formula	space group	case	theory	remark	result	experiment
Se-substitutional Sc in freestanding ML 2H-WSe2	-	-	HSE06	such values missed their lab check	(+/0) defect level above the top of the valence band 0.37 eV; (+/0) defect level below the bottom of the conduction band 1.70 eV; CTL (+1/0) w.r.t. vacuum -5.10 eV; (0/−) defect level above the top of the valence band 1.46 eV; (0/−) defect level below the bottom of the conduction band 0.62 eV; CTL (0/-1) w.r.t. vacuum -4.02 eV	-
ferroelectric orthorhombic HfO2	-	substitutional Sr on the Hf site, spin-polarized, total moment 1 μB at charge state +1 and 0 μB at charge state 0	HSE06	the same atoms are lower as another defect	(+/0) defect level above the top of the valence band 0.72 eV; (+/0) defect level below the bottom of the conduction band 5.37 eV	-
tetragonal Hf1 O4 Si1	I41/amd	substitutional Sc on the Hf site, spin-polarized, total moment 1 μB at charge state 0 and 0 μB at charge state -1	r²SCAN	the same atoms are lower as another defect; depends on the cell's size; this method missed its lab check	(0/−) defect level above the top of the valence band 0.08 eV; (0/−) defect level below the bottom of the conduction band 5.91 eV	-
BiSbTe3	P2/m	I on Te's site, an ordered alloy, on the 2n site with 1 Sb + 2 Bi neighbours at a mean 3.04 Å	DD-RSH-CAM + a hydrogenic model with r2SCAN's band mass	an unsure finite-size correction; spin-orbit coupling matters here, and is left out; this method missed its lab check	(+/0) defect level above the top of the valence band 0.47 eV; (+/0) defect level below the bottom of the conduction band 0.00 eV	-
cubic SrTiO3	Pm-3m	substitutional Pd on the Sr site	r2SCAN with HSE06 band edges	less sure for a partly filled d or f shell; a charge may not be stable; the host's gap is unsure	(0/−) defect level above the top of the valence band 2.49 eV; (0/−) defect level below the bottom of the conduction band 0.84 eV; (−/2−) defect level above the top of the valence band 2.73 eV; (−/2−) defect level below the bottom of the conduction band 0.60 eV	-
m-ZrO2	-	substitutional As on the Zr site, spin-polarized, total moment 0 μB at charge state +1 and 1 μB at charge state 0	HSE06	one charge is never the lowest (negative U)	(+/0) defect level above the top of the valence band 2.85 eV; (+/0) defect level below the bottom of the conduction band 2.44 eV	-
added lanthanum atom in amorphous SiO2 of low density	-	energetically preferred site of each cell, arithmetic mean over cells	DD-PBE0 on r2SCAN geometries	not checked against measurements; the glass is a bond-switching model	(2+/+) defect level above the top of the valence band 5.14 eV; (+/0) defect level above the top of the valence band 8.10 eV	-
diamond-cubic Ge	-	vacancy–Sb defect pair (Vac_{Ge}–Sb_{Ge}), lowest formation energy configuration for each q	DD-r2SCAN	the spin is unsure	(0/−) defect level above the top of the valence band 0.14 eV; linear pressure coefficient of ε(0/-1) − E_VBM 0 meV/GPa; pressure derivative of the (0/-1) level depth below the conduction-band minimum 48 meV/GPa	-
wurtzite AlN	-	S–Li defect pair (S_{N}–Li_{Al}), lowest formation energy configuration for each q	HSE06	not checked against measurements	(0/−) defect level above the top of the valence band 1.31 eV; linear pressure coefficient of ε(0/-1) − E_VBM -1 meV/GPa; pressure derivative of the (0/-1) level depth below the conduction-band minimum 45 meV/GPa	-
cuprite Cu2O	-	H interstitial, N↑ − N↓ equivalent to 0 μB at q = +1 and 1 μB at q = 0, higher-lying local minimum at q = +1	DD-r2SCAN	-	(+/0) defect level above the top of the valence band 0.43 eV; (+/0) defect level below the bottom of the conduction band 1.71 eV	-
vacancy of Sn beside an adatom of H in free-standing monolayer 1T-SnS2	-	-	r2SCAN+rVV10 + SOC	such values missed their lab check	(−/2−) defect level above the top of the valence band 2.65 eV; (−/2−) defect level below the bottom of the conduction band -0.69 eV; CTL (-1/-2) w.r.t. vacuum -4.46 eV	-
wurtzite GaN	-	vacancy–Ca defect pair (Vac_{Ga}–Ca_{Ga}), spin-polarized, total moment 1 μB at charge state +1 and 0 μB at charge state 0	r²SCAN	the same atoms are lower as another defect; this method missed its lab check	(+/0) defect level above the top of the valence band 0.46 eV; (+/0) defect level below the bottom of the conduction band 1.91 eV	-
rhombohedral perovskite LaAlO3	-	O vacancy defect, spin-polarized, total moment 0 μB at charge state +2 and 1 μB at charge state +1	HISS	this method missed its lab check	(2+/+) defect level above the top of the valence band 4.16 eV; (2+/+) defect level below the bottom of the conduction band 2.00 eV	-
zinc-blende GaAs	F-43m	Tc on Ga's site, net spin 1 μB at charge +1 and 0 μB at charge 0	DD-r2SCAN	-	(+/0) defect level above the top of the valence band 0.19 eV; (+/0) defect level below the bottom of the conduction band 1.15 eV	-
zinc-blende InP	F-43m	substitutional Cr on the In site, spin-polarized, total moment 2 μB at charge state +1 and 3 μB at charge state 0	HISS	may be a broken-symmetry spin state; this method missed its lab check	(+/0) defect level above the top of the valence band 0.11 eV; (+/0) defect level below the bottom of the conduction band 1.61 eV	InP (F-43m): defect level above the valence band 0.56 eV (for Cr, donor, substitutional, temperature-dependent Hall effect), defect level above the valence band 0.56 eV (for Cr, donor, Cr4+/Cr3+, temperature-dependent Hall effect)
sphalerite (ZnS)	-	O interstitial	DD-RSH-CAM	a lower state may be missing; this method missed its lab check	(+/0) defect level above the top of the valence band 0.84 eV; (+/0) defect level below the bottom of the conduction band 3.25 eV; (0/2−) defect level above the top of the valence band 2.74 eV; (0/2−) defect level below the bottom of the conduction band 1.36 eV	-
zinc-blende GeSi	-	substitutional K on the Ge site	G0W0@r2SCAN + r2SCAN relaxation energies	not converged with the cell's size; not checked against measurements	(0/−) defect level above the top of the valence band 0.81 eV	-
added Co atom in a-Si4O5N2	-	energetically preferred site of each cell, arithmetic mean over cells	r2SCAN+rVV10 on r2SCAN geometries	not checked against measurements; a learned potential made the glass	(2+/+) defect level above the top of the valence band 0.83 eV	-
cubic Sc2O3	-	W interstitial	HSE06	a lower state may be missing; spin-orbit coupling matters here, and is left out; less sure for a partly filled d or f shell; the host's gap may be too narrow; this method missed its lab check	(5+/4+) defect level above the top of the valence band 1.97 eV; (5+/4+) defect level below the bottom of the conduction band 3.75 eV; (4+/3+) defect level above the top of the valence band 2.35 eV; (4+/3+) defect level below the bottom of the conduction band 3.36 eV; (+/0) defect level above the top of the valence band 4.39 eV; (+/0) defect level below the bottom of the conduction band 1.32 eV	-
α-Al2O3	R-3c	Zr–F defect pair (Zr_{Al}–F_{O}), lowest formation energy configuration for each q	r²SCAN	the spin is unsure; not checked against measurements	(0/−) defect level above the top of the valence band 5.82 eV; linear pressure coefficient of ε(0/-1) − E_VBM -5 meV/GPa; pressure derivative of the (0/-1) level depth below the conduction-band minimum 55 meV/GPa	-
β-Si3N4	P63/m	Fe interstitial, lowest formation energy configuration for each q	r²SCAN	not checked against measurements	(+/0) defect level above the top of the valence band 3.63 eV; linear pressure coefficient of ε(+1/0) − E_VBM -2 meV/GPa; pressure derivative of the (+1/0) level depth below the conduction-band minimum 16 meV/GPa	-
cubic Al3 Ga1 P4	P-43m	substitutional As on the Al site, alloy with an ordered atomic arrangement	r2SCAN with HSE06 band edges	-	(2+/+) defect level above the top of the valence band 0.90 eV; (2+/+) defect level below the bottom of the conduction band 1.41 eV; (+/0) defect level above the top of the valence band 1.42 eV; (+/0) defect level below the bottom of the conduction band 0.89 eV	-
Ga at the Sn site of monolayer SnSe in its puckered, phosphorene-type phase (free-standing)	-	-	HSE06	one charge is never the lowest in HSE06 (negative U); such values missed their lab check	(+/0) defect level above the top of the valence band 0.90 eV; (+/0) defect level below the bottom of the conduction band 0.70 eV; CTL (+1/0) w.r.t. vacuum -3.88 eV; (0/−) defect level above the top of the valence band 0.68 eV; (0/−) defect level below the bottom of the conduction band 0.92 eV; CTL (0/-1) w.r.t. vacuum -4.09 eV	-
beta-Ga2O3	C2/m	Zn–Ge defect pair (Zn_{Ga}–Ge_{Ga}), lowest formation energy configuration for each q	HSE06	the pair may not be bound; not checked against measurements	(2+/+) defect level above the top of the valence band 0.30 eV; linear pressure coefficient of ε(+2/+1) − E_VBM -9 meV/GPa; pressure derivative of the (+2/+1) level depth below the conduction-band minimum 56 meV/GPa	-
CuAu-ordered GaAlAs2	-	substitutional Nb on the Al site, alloy with an ordered atomic arrangement	DD-RSH-CAM	less sure for a partly filled d or f shell	(+/0) defect level above the top of the valence band 0.51 eV; (+/0) defect level below the bottom of the conduction band 1.50 eV	-
alpha-Bi2Se3	-	Co interstitial	r2SCAN+rVV10 with HSE06 band edges	a lower state may be missing; spin-orbit coupling matters here, and is left out; less sure for a partly filled d or f shell; this method missed its lab check	(2+/+) defect level above the top of the valence band 0.58 eV; (2+/+) defect level below the bottom of the conduction band 0.23 eV	-
HfZrO4	Cmmm	Er on Zr's site	HSE06	a lower state may be missing; the host's gap may be too narrow; not checked against measurements; 4f levels left out	(+/−) defect level above the top of the valence band 0.40 eV	-
3R-MoS2	-	substitutional Au on the Mo site	DD-RSH-CAM	spin-orbit coupling matters here, and is left out; less sure for a partly filled d or f shell	(0/−) defect level above the top of the valence band 0.49 eV; (0/−) defect level below the bottom of the conduction band 0.84 eV	-
cubic Te1 Zn1	F-43m	H–Al defect pair (H_{i}–Al_{Zn}), lowest formation energy configuration for each q	DD-r2SCAN	the pair may not be bound; not checked against measurements	(2+/0) defect level above the top of the valence band 0.49 eV; linear pressure coefficient of ε(+2/0) − E_VBM -71 meV/GPa; pressure derivative of the (+2/0) level depth below the conduction-band minimum 176 meV/GPa	-
an adatom of N on free-standing monolayer WSi2N4	-	-	r2SCAN+rVV10 + SOC	such values missed their lab check	(+/0) defect level above the top of the valence band -0.46 eV; (+/0) defect level below the bottom of the conduction band 2.69 eV; CTL (+1/0) w.r.t. vacuum -5.68 eV; (0/−) defect level above the top of the valence band 0.67 eV; (0/−) defect level below the bottom of the conduction band 1.55 eV; CTL (0/-1) w.r.t. vacuum -4.54 eV	-
sphalerite ZnSe	-	substitutional Re on the Zn site	G0W0@r2SCAN + r2SCAN relaxation energies	spin-orbit coupling matters here, and is left out; less sure for a partly filled d or f shell; the host's gap may be too narrow; not converged with the cell's size; not checked against measurements	(2+/+) defect level above the top of the valence band 0.80 eV	-
cubic Mg1 O1	Fm-3m	substitutional Os on the Mg site, spin-polarized, total moment 0 μB at charge state 0 and 1 μB at charge state -1	HSE06	-	(0/−) defect level above the top of the valence band 6.48 eV; (0/−) defect level below the bottom of the conduction band 0.06 eV	-